DFT results

Formula	Space group	System	Method	Defect formation energy [eV]
rhombohedral intermetallic Ru2CoAgAl4	R-3m, No. 166	neutral missing Al atom (VAl) (14-fold site), supercell size: 32 atoms, reference: pure elements	r²SCAN	2.74